DFT (r2SCAN) gives EuBe₃Al₂O₇ (#8) (remark: the magnetic order is undecided) a magnetic moment per atom of 0.54 μB/atom. DFT (r2SCAN) gives BaAgTiRuO₆ (#25) a magnetic moment per atom of 0.00 μB/atom. DFT (PBE) predicts that half-Heusler NiZnSb has a magnetic moment per atom of 0.00 μB/atom. r2SCAN+rVV10 predicts that Rb2AgGaI6 (P21/c) has a magnetic moment per atom of 0.00 μB/atom. r2SCAN+U predicts that WMoO₆ (#14) has a magnetic moment per atom of 0.00 μB/atom. DFT (r2SCAN) predicts that Sr₃Pt₃Bi₄ (#220) has a magnetic moment per atom of 0.00 μB/atom. DFT (r2SCAN) gives CsLiWO₄ (#216) a magnetic moment per atom of 0.00 μB/atom. r2SCAN+rVV10 predicts that elpasolite Cs₂LiYBr₆ has a magnetic moment per atom of 0.00 μB/atom. r2SCAN+rVV10 gives Rb₂RuCl₄F₂ (#12) a magnetic moment per atom of 0.00 μB/atom. rev-vdW-DF2 predicts that K₂Ta₃I₆Cl₃ (#12) has a magnetic moment per atom of 0.00 μB/atom. DFT (r2SCAN) predicts that EuGeO₃ (#221) (remark: the magnetic order is undecided) has a magnetic moment per atom of 1.36 μB/atom. r2SCAN+rVV10 gives Ba₃LaSb₃ (#161) a magnetic moment per atom of 0.00 μB/atom. r2SCAN+rVV10 gives Rb2SnI4 (Cmce) a magnetic moment per atom of 0.00 μB/atom. DFT (r2SCAN) gives MnIrSi (#62) a magnetic moment per atom of 0.00 μB/atom. r2SCAN+rVV10 gives Rb4OBr2 (I4/mmm) a magnetic moment per atom of 0.00 μB/atom. DFT (r2SCAN) gives MnZnSi₂As₄ (#82) a magnetic moment per atom of 0.00 μB/atom. DFT (r2SCAN) gives MnFeB (#12) a magnetic moment per atom of 0.00 μB/atom. DFT (r2SCAN) gives RbTlF₄ (#14) a magnetic moment per atom of 0.00 μB/atom. DFT (PBE) gives Li₂ZrP₂ (#164) a magnetic moment per atom of 0.00 μB/atom. DFT (r2SCAN) predicts that Li₅Rh₆B₄ (#123) has a magnetic moment per atom of 0.00 μB/atom. r2SCAN+rVV10 gives RbAlS₂ (#15) a magnetic moment per atom of 0.00 μB/atom. r2SCAN+rVV10 predicts that Fe(O₂)F₆ (#2) has a magnetic moment per atom of 0.11 μB/atom. DFT (PBE) predicts that Cs₃LaF₆ (#225) has a magnetic moment per atom of 0.00 μB/atom. r2SCAN+U gives orthorhombic EuFeO₃ a magnetic moment per atom of 0.00 μB/atom. Experiment gives it a saturation moment per atom of 0.008 μB (orthoferrite, in a saturating field, weak ferromagnetic moment of canted antiferromagnet).